Computed values

Crystal	Space group	System	Method	Remark	Result
WC	P-6m2	dissolved Zn, rich limits set by the pure elements or spontaneous vacancies, ignoring other compounds	optB86b-vdW on r2SCAN geometries	not checked against measurements	activation energy for interstitial diffusion at equilibrium under W-rich conditions, referenced to the most stable site 5.45 eV; activation energy for interstitial diffusion at equilibrium under C-rich conditions, referenced to the most stable site 5.94 eV
hydroxylated monoclinic HfO2(-111), with 2.3 terminal OH and 2.3 bridging OH per nm²	-	C atom (bonded to 2 H, and to O and Hf of the surface) of intact adsorbed CH2, coverage 0.76 per nm²	r2SCAN ΔSCF on r2SCAN+rVV10 geometries	its lab check passed, but had no case like this; at best metastable, as a reacted form is lower; a bond of the surface opens	C 1s binding energy (referenced to the vacuum level of the adsorbate-free surface, calibrated to one measured line) 289.27 eV